{"compound": "O₂ as a molecular interstitial in an amorphous InGaZnO₄ model obtained by cooling at 3 K ps⁻¹", "system": "charge state 0, triplet O₂, neither O atom bonded to a metal", "method": "DFT-r2SCAN", "remark": "a learned potential made the glass", "oxygen–oxygen bond length [angstrom]": 1.210, "highest harmonic vibrational frequency of the defect atoms (host fixed) [cm⁻¹]": 1541, "mean QTAIM charge of those O atoms [e]": -0.06}
{"compound": "O at an interstitial site in amorphous In-Zn oxide (In:Zn = 1:1 at. ratio)", "system": "charge 0, as a peroxide ion, with O bonded to Zn at 2.04 Å, In at 2.21 Å, Zn at 2.27 Å, and O bonded to Zn at 2.07 Å, In at 2.17 Å, Zn at 2.28 Å", "method": "DFT-r2SCAN", "remark": "a learned potential made the glass", "oxygen–oxygen bond length [angstrom]": 1.484, "highest harmonic vibrational frequency of the defect atoms (host fixed) [cm⁻¹]": 870, "mean QTAIM charge of those O atoms [e]": -0.70}